Crystal & Space group & Case & Functional & Result \\
\hline
Zn3AsCl3 & Pm & P substituting for As, 1 in 4 & r2SCAN & lattice constant a 6.519 Å; lattice constant b 4.012 Å; lattice constant c 6.714 Å; mean distance from the doped site to its 4 nearest neighbours 2.268 Å; change in volume per atom -1.257 % \\
Hf$_6$VBi$_2$ & P31m & cadmium incorporated on the bismuth sublattice ($\mathrm{Cd_{Bi}}$), on 1 of 6 sublattice sites & r2SCAN & lattice constant a 7.865 Å; lattice constant c 3.675 Å; mean distance from the doped site to its 9 nearest neighbours 3.060 Å; change in volume per atom -0.641 % \\
Ba$_2$CaCr$_2$O$_6$ & I4/mmm & - & r2SCAN & lattice constant a 3.919 Å; lattice constant c 20.15 Å \\
YWC$_2$ & Pnma & boron incorporated on the carbon sublattice ($\mathrm{B_{C}}$) (next to 2 W), on 1 of 16 sublattice sites & r2SCAN & lattice constant a 5.716 Å; lattice constant b 3.397 Å; lattice constant c 10.80 Å; mean distance from the doped site to its 2 nearest neighbours 2.145 Å; change in volume per atom 0.677 % \\
AgNCO & P2$_1$/m & cobalt incorporated on the silver sublattice ($\mathrm{Co_{Ag}}$), on 1 of 8 sublattice sites & r2SCAN+D3(BJ) & lattice constant a 3.303 Å; lattice constant b 6.037 Å; lattice constant c 5.626 Å; mean distance from the doped site to its 2 nearest neighbours 1.883 Å; change in volume per atom -1.686 % \\
chalcopyrite cadmium tin phosphide & I-42d & gallium incorporated on the cadmium sublattice ($\mathrm{Ga_{Cd}}$), on 1 of 8 sublattice sites & r2SCAN & lattice constant a 5.932 Å; lattice constant c 11.52 Å; mean distance from the doped site to its 4 nearest neighbours 2.401 Å; change in volume per atom -0.702 % \\
β-GaS & P63/mmc & Mn substituting for Ga, 1 in 16 & r2SCAN+rVV10 & lattice constant a 3.607 Å; lattice constant c 15.32 Å; mean distance from the doped site to its 4 nearest neighbours 2.369 Å; change in volume per atom 0.225 % \\
HfTiBi & Pnma & - & r2SCAN & lattice constant a 7.287 Å; lattice constant b 3.854 Å; lattice constant c 9.133 Å \\